Si-Ge bond breaking by F⁻(aq) in SiGe modeled as a Si(OH)3-Ge(GeH3)3 cluster, 3 additional explicit H₂O, etchant at 1 mol L⁻¹, associative reaction path | ωB97M-V/SMD//B3LYP-D4 (remark: this method missed its lab check) | Gibbs energy change ΔG for forming the prereaction complex from the separated reactants at 25 °C: 15.8 kJ/mol | ΔG_TS1 relative to the sum of the isolated reactants (Si–F bond making, T = 25 °C): 38.0 kJ/mol | free energy of intermediate 1 (adduct) at 25 °C with respect to the separated reactants: 19.4 kJ/mol | ΔG‡(TS2) with respect to the separated reactants for Si–Ge bond scission at 25 °C: 20.6 kJ/mol | relative Gibbs energy ΔG of INT2 (bond cleaved, incoming group bound to the central atom, 25 °C, separated reactants as zero): -20.3 kJ/mol | ΔG(TS3, H transfer) vs. separated reactants at 25 °C: 11.0 kJ/mol
combined attack of HF and H3O⁺ on a GaF2(H2O)-OGa(OH)2(H2O) cluster representing Ga2O3 with Ga–O bond rupture in aqueous medium, microsolvated by 3 additional H2O, c(preassociated etchant) = 1 mol/L, entering ligand first adds to the metal center | r²SCAN-D4/SMD//B3LYP-D4 (remark: this method missed its lab check; includes the metal's uptake of water; the metal may hold too few waters; forms with a further bridge, which can be much lower, were left out) | Gibbs energy change ΔG for forming the prereaction complex from the separated reactants at 25 °C: -67.1 kJ/mol | first transition-state free energy with respect to infinitely separated reactants (gallium–fluorine bond formation and hydrogen transfer, 25 °C): -50.7 kJ/mol | relative Gibbs energy of intermediate 1 (bond intact, new group other than H2O on the metal center, 25 °C, separated reactants = 0): -82.1 kJ/mol | Gibbs free energy of the second transition state (H transfer) relative to the separated reactants at 25 °C: -45.0 kJ/mol | ΔG of the second intermediate vs. separated reactants (bond intact, new ligand other than H2O on the metal, 25 °C): -42.1 kJ/mol | Gibbs energy of the third activated complex (breaking of the Ga-O bond and transfer of H) minus that of the separated reactants at 25 °C: -36.2 kJ/mol
silicon-germanium bond oxidation by an aqueous etchant of H2O2 plus HCl in the Si(OH)3-GeH3 cluster used to model SiGe, stepwise oxidation by 1 molar preassociated etchant with 3 added explicit waters | LC-ωPBE-D3(BJ)/SMD//B3LYP-D4 (remark: this method missed its lab check) | Gibbs energy change ΔG for forming the prereaction complex from the separated reactants at 25 °C: 14.0 kJ/mol | G(TS1) − ΣG(isolated reactants) at 25 °C (Si–O bond formation and 2 H transfers): 57.9 kJ/mol | relative Gibbs energy of the intermediate adduct (25 °C, separated reactants taken as zero): 54.0 kJ/mol | free energy of the second transition state (formation of the Ge-O bond, cleavage of the Si-Ge and O-O bonds and hydrogen transfer) with respect to the isolated reactants at 25 °C: 112.2 kJ/mol | relative free energy of the product complex (PC) at 25 °C, with the sum of the isolated reactants set to zero: -466.4 kJ/mol
acidic Hf–N hydrolysis of HfF3-NH2 (oxidized Hf nitride surface cluster) with H3O⁺(aq), 3 additional explicit water molecules, 1 M etchant, hydrolysis | r²SCAN-D4/SMD//B3LYP-D4 (remark: this method missed its lab check; includes the metal's uptake of water; the metal may hold too few waters) | Gibbs energy change ΔG for forming the prereaction complex from the separated reactants at 25 °C: -161.5 kJ/mol | Gibbs energy of the transition state relative to the separated reactants (Hf-N breaking and H transfer, 25 °C): -116.0 kJ/mol | relative free energy of the product complex (PC) at 25 °C, with the sum of the isolated reactants set to zero: -179.5 kJ/mol
aqueous cleavage of the Si-H bond of SiH3-H by F⁻ with NH4⁺, 3 additional explicit water molecules, 1 M preassociated etchant, associative pathway | DLPNO-CCSD(T)/CBS//B3LYP-D4 plus ωB97M-V/SMD solvation (remark: this method missed its lab check) | Gibbs energy change ΔG for forming the prereaction complex from the separated reactants at 25 °C: 27.5 kJ/mol | ΔG_TS1 relative to the sum of the isolated reactants (Si–F bond making, T = 25 °C): 65.9 kJ/mol | relative Gibbs energy of the intermediate adduct (25 °C, separated reactants taken as zero): 59.1 kJ/mol | relative Gibbs energy of TS2 (Si-H cleavage and H transfer, 25 °C, separated reactants = 0): 92.8 kJ/mol | relative free energy of the product complex (PC) at 25 °C, with the sum of the isolated reactants set to zero: -24.0 kJ/mol
aqueous Zr-O scission with H2O2 as the etching species (no O-O cleavage, Zr(OH)3-OZr(OH)3 cluster for ZrO2), 3 additional explicit waters, etchant concentration 1 mol/L, via initial coordination of the entering group to the metal | ωB97M-V/C-PCM//B3LYP-D4 (remark: this method missed its lab check; includes the metal's uptake of water; the metal may hold too few waters; forms with a further bridge, which can be much lower, were left out) | Gibbs energy change ΔG for forming the prereaction complex from the separated reactants at 25 °C: -106.4 kJ/mol | ΔG_TS1 relative to the sum of the isolated reactants (Zr–O bond making, T = 25 °C): -90.5 kJ/mol | relative Gibbs energy of intermediate 1 (bond intact, new group other than H2O on the metal center, 25 °C, separated reactants = 0): -120.2 kJ/mol | Gibbs free energy of the second transition state (H transfer) relative to the separated reactants at 25 °C: -120.8 kJ/mol | ΔG of the second intermediate vs. separated reactants (bond intact, new ligand other than H2O on the metal, 25 °C): -150.1 kJ/mol | Gibbs energy of the third transition state relative to the separated reactants (Zr-O forms, Zr-O breaks and H transfer, 25 °C): -95.1 kJ/mol
Si-H bond oxidation by H2O2 in aqueous solution (Si cluster model SiH(SiH3)2-H), 6 more waters included explicitly, 1 mol dm⁻³ etchant, oxidation proceeds stepwise | ωB97M-V/SMD//B3LYP-D4 (remark: this method missed its lab check) | Gibbs energy change ΔG for forming the prereaction complex from the separated reactants at 25 °C: 29.8 kJ/mol | ΔG_TS1 relative to the sum of the isolated reactants (Si–O bond making, T = 25 °C): 107.4 kJ/mol | relative Gibbs energy of the intermediate adduct (25 °C, separated reactants taken as zero): 95.6 kJ/mol | TS2 free energy relative to the sum of the isolated reactants (H-O forms as Si-H and O-O break with H transfer, T = 25 °C): 145.4 kJ/mol | relative free energy of the product complex (PC) at 25 °C, with the sum of the isolated reactants set to zero: -380.9 kJ/mol
Si-Si oxidation in the SiF3-SiH(SiH3)2 silicon cluster model by H2O2(aq), 3 more waters included explicitly, 1 mol dm⁻³ etchant, oxidation proceeds stepwise | r²SCAN-D4/SMD//B3LYP-D4 (remark: this method missed its lab check) | Gibbs energy change ΔG for forming the prereaction complex from the separated reactants at 25 °C: 27.5 kJ/mol | first transition-state free energy with respect to infinitely separated reactants (silicon–oxygen bond formation and hydrogen transfer, 25 °C): 24.3 kJ/mol | relative Gibbs energy of the intermediate adduct (25 °C, separated reactants taken as zero): 15.4 kJ/mol | second transition-state free energy at 25 °C for silicon–oxygen bond formation with hydrogen transfer and cleavage of the Si–Si and O–O bonds, referenced to infinitely separated reactants: 10.5 kJ/mol | relative free energy of the product complex (PC) at 25 °C, with the sum of the isolated reactants set to zero: -503.4 kJ/mol
Ge–O bond breaking by H3PO4(aq) in the oxide of SiGe modeled as a Ge(OH)3-OSiH3 cluster, 6 additional explicit H₂O, etchant at 1 mol L⁻¹, associative reaction path | ωB97M-V/C-PCM//B3LYP-D4 (remark: this method missed its lab check) | Gibbs energy change ΔG for forming the prereaction complex from the separated reactants at 25 °C: 30.2 kJ/mol | ΔG_TS1 relative to the sum of the isolated reactants (Ge–O bond making, T = 25 °C): 52.6 kJ/mol | free energy of intermediate 1 (adduct) at 25 °C with respect to the separated reactants: 28.4 kJ/mol | Gibbs free energy of the second transition state (H transfer) relative to the separated reactants at 25 °C: 55.6 kJ/mol | ΔG of the second intermediate vs. separated reactants (adduct, 25 °C): 49.2 kJ/mol | G_rel of the 3rd TS (Ge-O bond-breaking step, T = 25 °C, zero at isolated reactants): 63.4 kJ/mol